First-principles data

monoclinic MoPt4Ni3 in C2/m | HSE06 (remark: doubtful) | spin polarization near the Fermi level -3.77 %
orthorhombic Mn13Fe3 in Amm2 | r²SCAN (remark: doubtful) | spin polarization near the Fermi level -32.49 % | largest atomic spin magnetic moment 3.932 μB
rhombohedral Ni2CuAl in R-3m, point defect Si_Al, doped with 25% silicon | PBEsol (remark: doubtful: the average over energy may be far from the value at the Fermi level itself, and can even change the other way) | spin polarization near the Fermi level -15.97 %
Sc4TiIn5 in P4/mmm, (110) surface, 8.8 Å film | r²SCAN | spin polarization near the Fermi level -40.63 %
NbMoSeTe3 in P3m1, Ta substituting for Nb, 1 in 4 | r²SCAN+rVV10 | spin polarization near the Fermi level -17.09 % | largest atomic spin magnetic moment 0.599 μB
monoclinic Y4Ni2Si3Ge in Cm | PBEsol (remark: doubtful: the run may have ended in a false, metastable or unconverged electronic or spin state) | spin polarization near the Fermi level 0.65 % | largest atomic spin magnetic moment 0.018 μB
cubic MnCoPtAl in F-43m, (110) surface plane, thickness t = 4.2 Å | GAM (remark: doubtful) | spin polarization near the Fermi level -53.43 %
Sr3Fe2SnO9 in P-3, neutral Sr vacancy (site 2 of 2), 45-atom cell | r²SCAN (remark: doubtful) | spin polarization near the Fermi level 34.02 %